Calculated properties

Q: What does LAK give for VSn2PtS7Te in Cm (remark: doubtful: it includes the strain energy of another functional's geometry)?
A: The ΔEf is -0.5 eV atom⁻¹.

Task: estimate the r2SCAN result for H_i[0] in La5CSe4 in I4 (40-atom supercell, referenced to the pure elements).
Answer: formation energy -0.4 eV

Task: estimate the optPBE-vdW result for a (110) slab of ZrAu2Al in Fm-3m (4.6 Å thick film).
Answer: work function φ 4.5 eV

Task: estimate the PBEsol result for SrTlO2Br in P21/m.
Answer: average electron effective mass 0.52 mₑ